Calculated properties

Calculations on Al4In2AgLi5Se12 (I-4, #82) with r2SCAN meta-GGA yield an electron effective mass of 0.28 m0.
Calculations on Ga2BP3 (Cmc21) with GGA-PBEsol yield an electron effective mass of 0.30 m0.
Calculations on Li2BaSe2 (P-3m1) with r2SCAN meta-GGA yield an electron effective mass of 0.63 m0.
Calculations on Hg3SSe2 (C2/c, #15) with BEEF-vdW yield an electron effective mass of 0.51 m0.
With GGA-PBEsol, we obtain for Li5NI2 (Immm, #71) (remark: doubtful) an electron effective mass of 0.43 m0.
Calculations on SrRa2SeS2 (C2/c, #15) with GGA-PBEsol (remark: doubtful) yield an electron effective mass of 0.42 m0.
Calculations on ordered ZrPtGe0.5Sn0.5 (R3m, #160) with GGA-PBEsol yield an electron effective mass of 0.95 m0.
With TASK, we obtain for RbMgBiCl6 (P312) (remark: doubtful) an electron effective mass of 2.57 m0.
Calculations on ZnCdAt4 (I-4) (1 + 1 superlattice) with mTASK yield an electron effective mass of 0.40 m0.
Calculations on LaHgPO (P4/nmm) with SCAN+rVV10 (remark: doubtful: the gap is so narrow that the bands may be inverted) yield an electron effective mass of 0.23 m0.
With DFT-LDA, we obtain for Ga4BP5 (R3m, #160) an electron effective mass of 0.25 m0.
Calculations on YInSc2N4 (P4mm, #99) with GGA-PBEsol yield an electron effective mass of 0.24 m0.
Calculations on MgLuNO (P4/mmm, #123) with r²SCAN+rVV10 yield an electron effective mass of 0.23 m0.
Calculations on ordered Ga0.5Al0.5Sb (Pmm2, #25) with GGA-PBEsol (remark: doubtful) yield an electron effective mass of 0.04 m0.
Calculations on Al6P2As3Sb (Pmm2, #25) with mTASK (remark: doubtful) yield an electron effective mass of 0.31 m0.
With WC, we obtain for CdBeSi2As4 (I-4, #82) an electron effective mass of 0.24 m0.
Calculations on La2Ca2O2S3 (C2/m, #12) with r2SCAN meta-GGA yield an electron effective mass of 0.98 m0.
With r2SCAN meta-GGA, we obtain for FeLa2KO6 (R-3, #148) an electron effective mass of 2.10 m0.
With DFT-LDA, we obtain for In3BP4 (Pmm2, #25) (remark: doubtful: the gap is so narrow that the bands may be inverted) an electron effective mass of 0.30 m0.
With r²SCAN+D3(BJ), we obtain for BaSe2O6 (R3, #146) an electron effective mass of 1.72 m0.
With r2SCAN meta-GGA, we obtain for Ba2CaSnS4 (P2/m) (remark: doubtful) an electron effective mass of 0.48 m0.
Calculations on ordered AlP0.4As0.6 (R3m, #160) with optB88-vdW yield an electron effective mass of 0.33 m0.
With DFT-LDA, we obtain for Al2InSeS2 (C2/m, #12) (remark: doubtful) an electron effective mass of 0.35 m0.
Calculations on Ag2GeS2Se (Cmc2_1, #36) with v2-sregTM yield an electron effective mass of 0.13 m0.
Calculations on Ba2Sb2O2Te3 (C2/m, #12) with r2SCAN meta-GGA (remark: doubtful) yield an electron effective mass of 0.26 m0.
With SCAN+rVV10, we obtain for KRhTe2 (P-3m1) an electron effective mass of 0.27 m0.
Calculations on YLiTe2 (R-3m, #166) with HSE06 hybrid DFT yield an electron effective mass of 0.38 m0.
With GGA-PBEsol, we obtain for KH3N3C3O3Cl (R3m, #160) (remark: doubtful: it relaxed to a cell whose proportions differ from the given one's by over 8%) an electron effective mass of 7.62 m0.
Calculations on ordered Sn0.5Si0.5O2 (Pnc2, #30) with optB86b-vdW yield an electron effective mass of 0.27 m0.
Calculations on Pb3Ca2BaS6 (C2/m, #12) with GGA-PBEsol yield an electron effective mass of 0.28 m0.
With r2SCAN meta-GGA, we obtain for Al2AuAgSe4 (I-4, #82) an electron effective mass of 0.13 m0.
Calculations on Pb3Ge2S2Se3 (R3m, #160) with r²SCAN+rVV10 yield an electron effective mass of 0.20 m0.